Simulation summary

At the r2SCAN+U level, AlCrO2(OH)2 (Pm) shows a magnetic moment of 0.00 μ_B/atom.
At the r2SCAN+rVV10 level, Ni11Ge2Te4 (P4mm) (remark: the magnetic order is undecided) shows a magnetic moment of 0.02 μ_B/atom.
According to r2SCAN, MnS (P3m1) has a magnetic moment of 0.00 μ_B/atom.
According to r2SCAN, TaW6Ge (I4/mcm) has a magnetic moment of 0.00 μ_B/atom.
At the r2SCAN+rVV10 level, CsMoCl4 (Cmcm) shows a magnetic moment of 0.00 μ_B/atom.
At the r2SCAN level, CsHClF (Ima2) shows a magnetic moment of 0.00 μ_B/atom.
According to r2SCAN+rVV10, NaAgCl4 (P-1) has a magnetic moment of 0.00 μ_B/atom.
According to r2SCAN, Hf6Al2O (I4/mmm) has a magnetic moment of 0.00 μ_B/atom.
At the PBE level, γ-TiCu (P4/nmm) shows a magnetic moment of 0.00 μ_B/atom.
At the r2SCAN level, KAg4F4 (Cmmm) shows a magnetic moment of 0.00 μ_B/atom.
At the r2SCAN level, Ti8InPb (P4/m) shows a magnetic moment of 0.00 μ_B/atom.
At the r2SCAN+rVV10 level, Co2CrO6 (P-31m) (remark: the magnetic order is undecided) shows a magnetic moment of 0.00 μ_B/atom.